* Sc2NiIrIn4 (Amm2): r²SCAN bulk modulus 105 GPa
* Y5SbSe5 (C2/m): r2SCAN+rVV10 mean Bader charge (Y) 1.81 e, mean Bader charge (Sb) -1.86 e, mean Bader charge (Se) -1.44 e